Calculated properties

reaction HCl + Zr(OH)₃(OSi(OH)₃) → Si(OH)₄ + ZrCl(OH)₃ in aqueous solution, non-ionized species at 1 mol·L⁻¹ in pure water, solvent not modeled explicitly by LC-ωPBE-D3(BJ)/SMD//B3LYP-D4 (remark: checked against only a few measurements) => Gibbs energy of reaction at 25 °C -24.3 kJ/mol
exchange reaction Si(OH)₃(OGe(OH)₃) + H₃PO₄ → P(O)(OH)₂(OGe(OH)₃) + Si(OH)₄ in aqueous medium, non-ionized species at 1 mol·L⁻¹ in pure water, solvent not modeled explicitly by r²SCAN-D4/SMD//B3LYP-D4 (remark: checked against only a few measurements) => Gibbs energy of reaction at 25 °C 2.1 kJ/mol
transformation of H₃PO₄ + Al(OH)₂(SbH₂)(H₂O) into P(O)(OH)₂(OAl(OH)₂(H₂O)) + SbH₃ with H2O as the solvent, non-ionized species at 1 mol·L⁻¹ in pure water, solvent not modeled explicitly by DLPNO-CCSD(T)/CBS//B3LYP-D4 plus ωB97M-V/SMD solvation (remark: checked against only a few measurements) => Gibbs energy of reaction at 25 °C -123.0 kJ/mol
exchange reaction Nb(O)(OH)₂(ONb(O)(OH)₂) + H₃PO₄ → P(O)(OH)₂(ONb(O)(OH)₂) + Nb(O)(OH)₃ in aqueous medium, non-ionized species at 1 mol·L⁻¹ in pure water, solvent not modeled explicitly by ωB97M-V/SMD//B3LYP-D4 (remark: checked against only a few measurements) => Gibbs energy of reaction at 25 °C -0.2 kJ/mol, electronic energy of reaction 1.9 kJ/mol
aqueous reaction HF + H10N6Si4 (SMILES N1[SiH]2N[SiH]3N[SiH]1N[SiH](N2)N3) → H11FN6Si4 (SMILES N[SiH]1N[SiH]2N[SiH](F)N[SiH](N1)N2), non-ionized species at 1 mol·L⁻¹ in pure water, solvent not modeled explicitly by PBE0-D3(BJ)/SMD//B3LYP-D4 (remark: checked against only a few measurements; the continuum hydrates HF too weakly) => Gibbs energy of reaction at 25 °C -134.1 kJ/mol
reaction H₂O + SiF₃(OGe(OH)₃) → SiF₃(OH) + Ge(OH)₄ in aqueous solution, non-ionized species at 1 mol·L⁻¹ in pure water, solvent not modeled explicitly by PBE0-D3(BJ)/SMD//B3LYP-D4 (remark: checked against only a few measurements) => Gibbs energy of reaction at 25 °C -3.8 kJ/mol
the aqueous reaction H2O2 + Y(OH)2(OYF2(H2O))(H2O) → YF2(OOH)(H2O) + Y(OH)3(H2O), undissociated molecules at 1 mol/L in pure water, no explicit solvent by ωB97M-V/C-PCM//B3LYP-D4 (remark: checked against only a few measurements) => Gibbs energy of reaction at 25 °C 26.5 kJ/mol
reaction H₂O + SiH₄ → SiH₃(OH) + H₂ in aqueous solution, non-ionized species at 1 mol·L⁻¹ in pure water, solvent not modeled explicitly by ωB97M-V/C-PCM//B3LYP-D4 (remark: checked against only a few measurements) => Gibbs energy of reaction at 25 °C -62.5 kJ/mol
the aqueous reaction Si(OH)2(CH3)(OSiH3) + NH3 → Si(OH)2(CH3)(NH2) + SiH3(OH), undissociated molecules at 1 mol/L in pure water, no explicit solvent by DLPNO-CCSD(T)/CBS//B3LYP-D4 plus ωB97M-V/SMD solvation (remark: checked against only a few measurements) => Gibbs energy of reaction at 25 °C 56.4 kJ/mol
reaction NH₂OH + Si(OH)₃(CH₂SiH₃) → SiH₃(CH₃) + Si(OH)₃(ONH₂) in aqueous solution, non-ionized species at 1 mol·L⁻¹ in pure water, solvent not modeled explicitly by ωB97M-V/C-PCM//B3LYP-D4 (remark: checked against only a few measurements) => Gibbs energy of reaction at 25 °C -84.8 kJ/mol
the aqueous reaction Si(OH)(CH3)2(OSiH3) + H2O → Si(OH)2(CH3)2 + SiH3(OH), undissociated molecules at 1 mol/L in pure water, no explicit solvent by r²SCAN-D4/SMD//B3LYP-D4 (remark: checked against only a few measurements) => Gibbs energy of reaction at 25 °C 6.5 kJ/mol
reaction H₂O + GeCl₃(OGeH₃) → GeH₃(OH) + GeCl₃(OH) in aqueous solution, non-ionized species at 1 mol·L⁻¹ in pure water, solvent not modeled explicitly by ωB97M-V/C-PCM//B3LYP-D4 (remark: checked against only a few measurements) => Gibbs energy of reaction at 25 °C 4.3 kJ/mol
the aqueous reaction H2O + Si(OH)3(OS(O)2(OH)) → H2SO4 + Si(OH)4, undissociated molecules at 1 mol/L in pure water, no explicit solvent by DLPNO-CCSD(T)/CBS//B3LYP-D4 plus ωB97M-V/SMD solvation (remark: checked against only a few measurements) => Gibbs energy of reaction at 25 °C -13.0 kJ/mol
the aqueous reaction HF + Si(OH)3(OSiH3) → SiH3(OH) + SiF(OH)3, undissociated molecules at 1 mol/L in pure water, no explicit solvent by r²SCAN-D4/SMD//B3LYP-D4 (remark: checked against only a few measurements; the continuum hydrates HF too weakly) => Gibbs energy of reaction at 25 °C -32.4 kJ/mol
reaction HF + GeHF₂(SiH₃) → GeF₃(SiH₃) + H₂ in aqueous solution, non-ionized species at 1 mol·L⁻¹ in pure water, solvent not modeled explicitly by DLPNO-CCSD(T)/CBS//B3LYP-D4 plus ωB97M-V/SMD solvation (remark: checked against only a few measurements; the continuum hydrates HF too weakly) => Gibbs energy of reaction at 25 °C -37.4 kJ/mol
reaction SiF₃(CH₃) + S(O)₂(OH)(OOH) → SiF₃(OCH₃) + H₂SO₄ in aqueous solution, non-ionized species at 1 mol·L⁻¹ in pure water, solvent not modeled explicitly by ωB97M-V/SMD//B3LYP-D4 (remark: checked against only a few measurements) => Gibbs energy of reaction at 25 °C -328.6 kJ/mol, electronic energy of reaction -336.3 kJ/mol
aqueous reaction H3PO4 + Y(OH)2(OY(OH)2(H2O))(H2O) → Y(OH)2(OP(O)(OH)2)(H2O) + Y(OH)3(H2O), non-ionized species at 1 mol·L⁻¹ in pure water, solvent not modeled explicitly by LC-ωPBE-D3(BJ)/SMD//B3LYP-D4 (remark: checked against only a few measurements) => Gibbs energy of reaction at 25 °C -37.7 kJ/mol
Si(CH₃)₃(NHSi(OH)₃) + HF → Si(CH₃)₃(NH₂) + SiF(OH)₃ (in water), non-ionized species at 1 mol·L⁻¹ in pure water, solvent not modeled explicitly by PBE0-D3(BJ)/SMD//B3LYP-D4 (remark: checked against only a few measurements; the continuum hydrates HF too weakly) => Gibbs energy of reaction at 25 °C -65.0 kJ/mol
aqueous process that converts HCl + Y(OH)₂(OYF₂(H₂O))(H₂O) to YF₂Cl(H₂O) + Y(OH)₃(H₂O), non-ionized species at 1 mol·L⁻¹ in pure water, solvent not modeled explicitly by ωB97M-V/SMD//B3LYP-D4 (remark: checked against only a few measurements) => Gibbs energy of reaction at 25 °C -36.9 kJ/mol, electronic energy of reaction -23.7 kJ/mol
the aqueous reaction HF + SiF3(OSiH3) → SiF4 + SiH3(OH), undissociated molecules at 1 mol/L in pure water, no explicit solvent by ωB97M-V/SMD//B3LYP-D4 (remark: checked against only a few measurements; the continuum hydrates HF too weakly) => Gibbs energy of reaction at 25 °C -10.3 kJ/mol, electronic energy of reaction -5.2 kJ/mol
Si(NH₂)₃(NHSi(OH)₃) + H₂O → Si(OH)(NH₂)₃ + Si(OH)₃(NH₂) (in water), non-ionized species at 1 mol·L⁻¹ in pure water, solvent not modeled explicitly by PBE0-D3(BJ)/SMD//B3LYP-D4 (remark: checked against only a few measurements) => Gibbs energy of reaction at 25 °C -31.8 kJ/mol
reaction Cl₂ + Ga(OH)₂(AsH₂)(H₂O) → AsH₂Cl + GaCl(OH)₂(H₂O) in aqueous solution, non-ionized species at 1 mol·L⁻¹ in pure water, solvent not modeled explicitly by r²SCAN-D4/SMD//B3LYP-D4 (remark: checked against only a few measurements) => Gibbs energy of reaction at 25 °C -277.8 kJ/mol
the aqueous reaction SiF(CH3)2(OSiH3) + H3PO4 → SiF(CH3)2(OP(O)(OH)2) + SiH3(OH), undissociated molecules at 1 mol/L in pure water, no explicit solvent by ωB97M-V/SMD//B3LYP-D4 (remark: checked against only a few measurements) => Gibbs energy of reaction at 25 °C 7.4 kJ/mol, electronic energy of reaction 3.2 kJ/mol
reaction of H₃PO₄ with Si(OH)₂(NHSiH₃)(CH₂SiH₃) in aqueous solution to form SiH₃(NH₂) and Si(OH)₂(CH₂SiH₃)(OP(O)(OH)₂), non-ionized species at 1 mol·L⁻¹ in pure water, solvent not modeled explicitly by LC-ωPBE-D3(BJ)/SMD//B3LYP-D4 (remark: checked against only a few measurements) => Gibbs energy of reaction at 25 °C -34.7 kJ/mol
aqueous reaction H2O + H4O7Si4 (SMILES O[Si]12O[SiH]3O[SiH](O[SiH](O3)O1)O2) → H6O8Si4 (SMILES O[SiH]1O[SiH]2O[SiH](O1)O[Si](O)(O)O2), non-ionized species at 1 mol·L⁻¹ in pure water, solvent not modeled explicitly by ωB97M-V/SMD//B3LYP-D4 (remark: checked against only a few measurements) => Gibbs energy of reaction at 25 °C -45.3 kJ/mol, electronic energy of reaction -74.3 kJ/mol
reaction CH₃C(O)OOH + SiH(GeH₃)(SiH₃)₂ → CH₃COOH + SiH(GeH₃)(SiH₃)(OSiH₃) in aqueous solution, non-ionized species at 1 mol·L⁻¹ in pure water, solvent not modeled explicitly by ωB97M-V/C-PCM//B3LYP-D4 (remark: checked against only a few measurements) => Gibbs energy of reaction at 25 °C -483.1 kJ/mol
reaction H₂O₂ + GeCl(OH)₃ → HCl + Ge(OH)₃(OOH) in aqueous solution, non-ionized species at 1 mol·L⁻¹ in pure water, solvent not modeled explicitly by r²SCAN-D4/SMD//B3LYP-D4 (remark: checked against only a few measurements) => Gibbs energy of reaction at 25 °C 45.9 kJ/mol
aqueous reaction H2O + H8O6Si4 (SMILES O[Si]1(O)O[SiH2]O[SiH2]O[SiH2]O1) → Si(OH)3(OSiH2OSiH2OSiH2OH), non-ionized species at 1 mol·L⁻¹ in pure water, solvent not modeled explicitly by DLPNO-CCSD(T)/CBS//B3LYP-D4 plus ωB97M-V/SMD solvation (remark: checked against only a few measurements) => Gibbs energy of reaction at 25 °C 32.8 kJ/mol
reaction H₂O₂ + Sn(OH)₃(OGa(OH)₂(H₂O)) → Sn(OH)₃(OOH) + Ga(OH)₃(H₂O) in aqueous solution, non-ionized species at 1 mol·L⁻¹ in pure water, solvent not modeled explicitly by DLPNO-CCSD(T)/CBS//B3LYP-D4 plus ωB97M-V/SMD solvation (remark: checked against only a few measurements) => Gibbs energy of reaction at 25 °C 19.5 kJ/mol
reaction HF + Si₂H₆ → SiH₂F(SiH₃) + H₂ in aqueous solution, non-ionized species at 1 mol·L⁻¹ in pure water, solvent not modeled explicitly by DLPNO-CCSD(T)/CBS//B3LYP-D4 plus ωB97M-V/SMD solvation (remark: checked against only a few measurements; the continuum hydrates HF too weakly) => Gibbs energy of reaction at 25 °C -79.2 kJ/mol
reaction H₂O + SiH₂(OSiH₃)₂ → SiH₂(OH)(OSiH₃) + SiH₃(OH) in aqueous solution, non-ionized species at 1 mol·L⁻¹ in pure water, solvent not modeled explicitly by DLPNO-CCSD(T)/CBS//B3LYP-D4 plus ωB97M-V/SMD solvation (remark: checked against only a few measurements) => Gibbs energy of reaction at 25 °C 6.2 kJ/mol
aqueous reaction CH3C(O)OOH + H14F2Si10 (SMILES F[Si]1(F)[SiH]2[SiH2][SiH]3[SiH2][SiH]([SiH2]2)[SiH2][SiH]1[SiH2]3) → CH3COOH + H14F2OSi10 (SMILES F[Si]1(F)O[SiH]2[SiH2][SiH]3[SiH2][SiH]([SiH2]2)[SiH2][SiH]1[SiH2]3), non-ionized species at 1 mol·L⁻¹ in pure water, solvent not modeled explicitly by ωB97M-V/SMD//B3LYP-D4 (remark: checked against only a few measurements) => Gibbs energy of reaction at 25 °C -522.3 kJ/mol, electronic energy of reaction -530.0 kJ/mol